Simulation summary

PET-OMat-S (machine-learned potential) predicts that MgHg2Zn2Te5 (space group R3m) has a volume per atom of 33.4 Å³ per atom.

DFT (PBEsol) gives SrNb2O6 (space group No. 12) (remark: doubtful) a hole eff. mass (directional harmonic avg.) of 1.254 m₀.

DFT (PBEsol) gives NiAg3 (space group No. 123) a formation enthalpy of 0.14 eV atom⁻¹.

HISS gives FePt3B2 (space group No. 42) (same cell size and shape as FeNi3B2) a net magnetization of 0.42 μB/atom.